Calculated properties

Calculations on Y<sub>2</sub>SrS<sub>2</sub>F<sub>4</sub> (I4/mmm) with r²SCAN yield a density of 4.64 g/cm³, an energy above competing phases of 55 meV/atom and a cohesive energy of 5.78 eV/atom.

With r2SCAN+D4, we obtain for Hf2SBr2 (P63/mmc) a density of 8.49 g/cm³, an energy above competing phases of 19 meV/atom and a states at Fermi level of 0.04 per eV per atom.

Calculations on CaRu<sub>2</sub>O<sub>5</sub> (calcium ruthenium oxide) (Cmc2<sub>1</sub>) with r²SCAN yield a density of 6.29 g/cm³, an energy above competing phases of 175 meV/atom and a cohesive energy of 5.18 eV/atom.

With r2SCAN+U, we obtain for Tc<sub>4</sub>Mn<sub>2</sub>CuCaO<sub>12</sub> (Immm) a density of 6.06 g/cm³ and an energy above competing phases of 37 meV/atom.

Calculations on Ga<sub>3</sub>SbAs<sub>2</sub> (Cc) with r2SCAN+rVV10 yield a density of 5.47 g/cm³, an energy above competing phases of 22 meV/atom and a cohesive energy of 3.34 eV/atom.

With r²SCAN, we obtain for CO<sub>2</sub> (Pbcn) a density of 1.61 g/cm³, an energy above competing phases of 12 meV/atom and a cohesive energy of 5.78 eV/atom. Experiment gives CO2 (cubic, Pa-3) a density of 1.56 g/cm³ (194 K).

With r²SCAN, we obtain for the Ti-W-In compound Ti<sub>5</sub>W<sub>3</sub>In<sub>2</sub> (P4/mmm) a density of 9.86 g/cm³, an energy above competing phases of 21 meV/atom, a cohesive energy of 5.38 eV/atom and a states at Fermi level of 0.59 per eV per atom.

Calculations on LiNbFeAl (F-43m) with r²SCAN yield a density of 5.59 g/cm³, an energy above competing phases of 92 meV/atom, a cohesive energy of 4.20 eV/atom and a states at Fermi level of 0.22 per eV per atom.